{"compound": "AlHF2 adsorbed on Mo(110)", "method": "detailed balance with unit sticking on optB88-vdW//rev-vdW-DF2", "remark": "the same calculation in rev-vdW-DF2 missed its lab check on binding energies; a bond is so stretched that an adsorbate may be little more than its pieces", "log10 of the desorption rate constant in s⁻¹ at 200 °C": -8.4, "log10 of the desorption rate constant in s⁻¹ at 300 °C": -4.1, "log10 of the desorption rate constant in s⁻¹ at 400 °C": -1.1}
{"compound": "adsorbed cyclo-CH2CH2CH2CH2CH2CH2 on the (0001) surface of ruthenium", "method": "detailed balance with unit sticking on optB88-vdW//rev-vdW-DF2", "remark": "the same calculation in rev-vdW-DF2 missed its lab check on binding energies", "log10 of the desorption rate constant in s⁻¹ at 200 °C": 6.8, "log10 of the desorption rate constant in s⁻¹ at 300 °C": 8.3, "log10 of the desorption rate constant in s⁻¹ at 400 °C": 9.3}